* ZB indium phosphide, P self-interstitial (Pᵢ), charge state -1: r²SCAN ⟨q_Bader⟩ over 2 P atoms at 1.1 Å from the defect centre -0.61 e, ⟨q_Bader⟩ over 2 In atoms at 2.6 Å from the defect centre 0.85 e, ⟨q_Bader⟩ over 2 In atoms at 3.0 Å from the defect centre 0.78 e, ⟨q_Bader⟩ over 2 P atoms at 3.9 Å from the defect centre -0.78 e, ⟨q_Bader⟩ over 2 P atoms at 4.2 Å from the defect centre -0.81 e, ⟨q_Bader⟩ over 2 P atoms at 4.3 Å from the defect centre -0.81 e
* hexagonal gallium nitride, N–P defect pair (Nᵢ–P_N), charge -1, atom: P with 1 N at 1.69 Å and 3 Ga at 2.14 to 2.40 Å, part of the defect: r²SCAN QTAIM atomic charge of P in the ground state -0.09 e